Simulation summary

When the dissociation of adsorbed Ta(NH)Br4 to adsorbed TaBr4 and NH on N-terminated ε-TaN(10-11) is calculated with harmonic transition-state theory on r2SCAN+rVV10//rev-vdW-DF2 (remark: the same calculation in rev-vdW-DF2 missed its lab check on barriers; the barrier may be too low, as DFT didn't follow the whole path), the log10 of the rate constant of the forward reaction in s⁻¹ at 200 °C is 0.4, the log10 of the rate constant of the forward reaction in s⁻¹ at 300 °C is 2.5, the log10 of the rate constant of the forward reaction in s⁻¹ at 400 °C is 3.9 and the lg(k_rev/s⁻¹) at 300 °C, site-normalised, unit coverages is -2.7.